Calculated properties

r2SCAN+D3(BJ) gives orthorhombic MoWP2I2 in Pmc21, orthorhombic a DOS within ~0.4 eV of EF of 0.545 states/eV per atom.
HSE06 predicts that a two-dimensional crystal of GeSc2Te4 (+2.4% uniaxial strain along a shortest lattice vector, other dimensions held) has an electron affinity χ of 4.22 eV.
PBEsol+D3(BJ) predicts that rhombohedral AlGa5N6 in R3, rhombohedral (+1% uniaxial strain along [0001], other dimensions held) has a hole eff. mass (directional harmonic avg.) of 0.508 m_e.
PBEsol gives rhombohedral Ge2ZrSnO6 in R3m, rhombohedral a theoretical minimum vertical band gap of 2.724 eV.
r2SCAN+rVV10 gives Sc2Ga2AlN5 in R3m a theoretical minimum vertical band gap of 1.798 eV.
r²SCAN predicts that monoclinic TaCo3Ag2O8 in C2/m, monoclinic has a largest local magnetic moment (spin contribution) of 2.840 Bohr magnetons.
PBE+U gives rhombohedral Ir2NiCa7O12 in R32, rhombohedral a largest local magnetic moment (spin contribution) of 1.760 Bohr magnetons.
Tersoff (force field) predicts that trigonal ordered Ge0.25Si0.75 in P3m1, trigonal (+2% biaxial strain in the (10-10) plane, other dimensions held) has a strain energy per atom of 10.99 meV/atom and a mean in-plane normal stress in the tension-positive convention of 4.080 GPa.
PET-OMAD-S (machine-learned potential) gives tetragonal Cu2Sc in I4/mmm, tetragonal (at 5 GPa) (remark: without LO-TO splitting) a highest Γ-point phonon frequency of 284 cm-1.
PET-OMat-S (machine-learned potential) predicts that trigonal Zn2Cd2S3Se in P3m1, trigonal (+2.4% uniaxial strain along [1-100]) has a strain energy per atom of 2.466 meV/atom and a σ_uniaxial (tensile > 0) of 1.357 GPa.
PBE predicts that a two-dimensional crystal of Pt3SeS5 (+0.75% biaxial strain in its plane) (remark: doubtful) has an ionization potential of 6.33 eV.
PET-OMat-S (machine-learned potential) gives 4H-ZnS (started as P63mc (form 2)) an energy per atom referenced to form 1 in space group P63mc of 0.69 meV/atom.
PET-OMAD-S+D3(BJ) (machine-learned potential) gives tetragonal GaInB2N4 in P-42m, tetragonal a ΔEf of -0.41 eV/atom.
LDA predicts that cubic Sn3N4 in I-43d, cubic has a K0 of 108 GPa. When Sn3N4 (γ, spinel, Fd-3m) is measured, the bulk modulus is 149 GPa (equation of state).
MACE-MPA-0 (machine-learned potential) predicts that CaAl2HfO6 in P4/mmm has a ΔEf of -3.04 eV/atom.
PET-MAD-S 1.6 (machine-learned potential) predicts that InGaSeTe in Pbcm has an ω_max(Γ) of the simulation cell of 255.9 cm-1 and an energy relative to the ordered Ima2 structure of -0.672 meV/atom.
r2SCANh gives 2H-WS2 in P63/mmc a theoretical band-gap energy of 1.55 eV. In the lab, WS2 (P63/mmc) shows a band gap of 1.35 eV (2H, bulk).
PBEsol predicts that orthorhombic Hf2BiKO6 in Amm2, orthorhombic (at 8 GPa) (remark: doubtful) has an effective mass of electrons of 1.01 m_e.
PBEsol predicts that rhombohedral Al8C4S3O in R3m, rhombohedral (+1.5% biaxial strain in the (0001) plane) (remark: doubtful) has a hole eff. mass (directional harmonic avg.) of 0.452 m_e.
rVV10 predicts that trigonal GaGe2SbTe5 in P3m1, trigonal (+0.75% biaxial strain in the (0001) plane) has a unit-cell edge length a of 4.308 Å, a lattice parameter c of 16.88 Å, a density of 5.967 g/cc, an average distance from each atom to its closest neighbor of 2.976 Å, a d_min(Ge–first shell) of 2.974 Å and a first-shell Ge bond distance (max.) of 3.092 Å.
AM05 gives tetragonal NbTiSi4 in I4/mmm, tetragonal a DOS within ~0.2 eV of EF of 0.640 states/eV per atom.
GFN1-xTB (tight binding) predicts that monoclinic SnGeSi4N8 in Pm, monoclinic (-3% uniaxial strain along [001]) has a strain energy per atom of 5.992 meV/atom and a σ_uniaxial (tensile > 0) of -5.420 GPa.
PBEsol predicts that tetragonal FePdCoMn in P4mm, tetragonal has a total magnetic moment per atom of 2.08 μB/atom.
rev-vdW-DF2 predicts that tetragonal ZrFe2Si2 in I4/mmm, tetragonal (+2.4% biaxial strain in the (001) plane) has an average volume per atom of 14.1 Å³/atom.